TlAcThN2 (I4mm) by r2SCAN → volume 24.6 A^3/atom
Ba₂CoNiO₆ (C2/m) by r2SCAN+U → total magnetic moment per atom 0.00 Bohr magnetons per atom